Calculated properties

Compound & Case & Functional & Remark & Isotropic ¹¹B hyperfine coupling a [MHz] & Axial ¹¹B hyperfine coupling b (A∥ = a + 2b) [MHz] \\
\hline
cubic boron nitride & carbon substituting for boron complexed with sulfur substituting for nitrogen, charge +1, spin 1/2, about C3v symmetry, nucleus: B with 3 N at 1.53 to 1.54 Å and 1 S at 1.77 Å, 3.08 Å from the atom with the most spin, mean of 3 alike & r²SCAN on HSE06 geometries & in a test radical the isotropic part was over 25% off the all-electron value & -7.95 & -0.41 \\